DFT results

[r²SCAN on HSE06 geometries] zinc blende InP, defect pair of a nitrogen-on-phosphorus substitution and an indium-site vacancy (N_P–V_In), charge -2, spin 1/2, about Cs symmetry, nucleus: P with 4 In at 2.56 to 2.58 Å, 4.06 Å from the atom with the most spin, mean of 2 alike (remark: the isotropic part lacks core polarization): A_iso(³¹P) = 42.0 MHz, axial hyperfine parameter b of phosphorus-31 (with A∥ = a + 2b) = 15.5 MHz
[HSE06] zinc blende GaP, defect pair of a gallium-site vacancy and the hydrogen interstitial (V_Ga–H_i), charge 0, spin 1, about C3v symmetry, nucleus: P with 4 Ga at 2.36 to 2.38 Å, 3.91 Å from the atom with the most spin, mean of 6 alike (remark: the isotropic part lacks core polarization): A_iso(³¹P) = 13.4 MHz, axial hyperfine parameter b of phosphorus-31 (with A∥ = a + 2b) = 8.54 MHz